Simulation summary

[GGA-PBE] Cu2CdHfO4 (space group C2/m), +1% biaxial strain in the (001) plane: lattice constant a = 11.96 Å, lattice constant b = 3.341 Å, lattice constant c = 6.064 Å, density = 6.787 g/cm³, mean distance to the nearest neighbour = 1.940 Å, shortest distance from Hf to its first shell of neighbours = 2.086 Å
[PET-OMAD-S (machine-learned potential)] orthorhombic AlBAs2 (space group #35) (remark: doubtful: it includes the strain energy of another functional's geometry): formation energy = 0.45 eV per atom
[GGA-PBEsol] cubic Mo-Co-Al compound MoCo2Al (space group #225), +3% axial strain in the [001] direction: density of states within about 0.2 eV of the Fermi level = 0.983 states/eV per atom, mean Fermi velocity = 2.340 10⁵ m/s, spin polarisation near the Fermi level = -14.93 %, largest spin moment on one atom = 0.913 μB
[BLYP] orthorhombic ordered Hf0.75Zr0.25O2 (space group #38), +3% axial strain in the [001] direction: energy relative to the unstrained cell = 6.340 meV/atom, uniaxial stress, positive in tension = 5.367 GPa
[HSE06 hybrid DFT] orthorhombic Mg3Ti2O7 (magnesium titanium oxide) (space group #36), under biaxial strain of +2.4% in the (001) plane: computed smallest direct gap = 4.411 eV
[HSEsol] Ag5NS4Cl2 (space group Amm2): computed band gap = 1.52 eV
[GGA-PBEsol] TaW2MoN4 (space group P-3m1), -0.8% biaxial strain in the (0001) plane: density of states within about 0.2 eV of the Fermi level = 0.412 states/eV per atom, energy relative to the unstrained cell = 3.182 meV/atom, mean in-plane stress, positive in tension = -6.122 GPa
[GGA-PBEsol] rhombohedral Fe-Pd-Ni compound FePdNi2 (space group #160), -2% axial strain in the [0001] direction: magnetic moment = 1.05 μB per atom